{"formula": "CdNa₂S₂", "sg": "Pccn, orthorhombic", "xc": "DFT-r2SCAN", "volume [Å³/atom]": 24}
{"formula": "NaC₈", "sg": "P6/mmm, hexagonal", "xc": "r2SCAN+rVV10", "volume [Å³/atom]": 10}
{"formula": "VFe₃O₆", "sg": "R3̄, rhombohedral", "xc": "PBE+U", "volume [Å³/atom]": 10}
{"formula": "InCuRb₂Cl₆", "sg": "I4/mmm, tetragonal", "xc": "r2SCAN+rVV10", "volume [Å³/atom]": 25}